Simulation summary

The reaction O-H* + SiMe3(NMe2) + NH3 → O-SiMe3* + HNMe2 + NH3 (first ligand exchange) on low-cristobalite SiO₂(101) with 4.9 single silanol groups per square nanometre (1.63 nm² cell) was studied in rev-vdW-DF2//r2SCAN+rVV10 (remark: not checked against measurements), where its co-adsorption energy of the two molecules in the initial state, with negative values meaning binding equals -1.55 eV, its reaction energy ΔE, separated reactants → separated products equals -0.84 eV, its energy of the separated products relative to the separated reactants, at the best site found equals -0.94 eV, its energy of the adsorbed products relative to the separated reactants, before desorption equals -2.10 eV and its energy change on desorption of both gaseous reaction products equals 1.26 eV.